Simulation summary

formula & symmetry & case & method & remark & surface energy [J/m^2] \\
\hline
MgCd2ZnSe4 & P3m1 & (11-20) surface, 10.5 Å film & vdW-DF3-opt1 & doubtful: it includes the strain energy of another functional's geometry & 0.41 \\
AgCdNaSe$_{2}$ & P3m1 & (11-20) surface, film thickness 8.7 Å & DFT (r2SCAN) & doubtful: it includes the strain energy of another functional's geometry & 0.36 \\
V11Ru & Immm & (001) surface, 6.2 Å film & hybrid DFT (HSE06) & doubtful: it includes the strain energy of another functional's geometry & 3.00 \\
HgZn4Te5 & Imm2 & (100) surface, 8.7 Å film & DFT (PBEsol) & - & 0.29 \\
AlCaGa$_{2}$Pd$_{4}$ & R-3m & (10-10) surface, film thickness 5.0 Å & hybrid DFT (HSE06) & doubtful: it includes the strain energy of another functional's geometry & 1.07 \\
AlMg$_{2}$Pd$_{4}$Y & R-3m & (11-20) surface, film thickness 11.3 Å & DFT (PBEsol) & - & 1.21 \\
CsTl2NbTe4 & I-42m & (001) surface, 18.0 Å film & DFT (LDA) & doubtful: it includes the strain energy of another functional's geometry & 0.15 \\
BaCuSnSb & Cmcm & (001) surface, 12.0 Å film & DFT (PBEsol) & - & 0.59 \\